Simulation summary

Within r2SCAN+rVV10, the tetragonal (P42/nmc) phase of Hf0.5Zr0.5O2 doped with Sr on 3.12% of cation sites, with 1.56% of the O sites vacant for charge compensation (in-plane lattice fixed to the polar phase's (001) plane at -3% biaxial strain, most stable orientation of this phase, one Zr16Hf15SrO63 special quasirandom structure) is found to have an average bond length lav of Hf of 2.115 Å.